Simulation summary

Compound	Symmetry	Method	Remark	ΔE_f [eV atom⁻¹]
ReFe	Pmma	RPA@r²SCAN	doubtful: it includes the strain energy of another functional's geometry	0.04
Cr4V2C3N3	P3m1	r²SCAN+rVV10	-	-0.48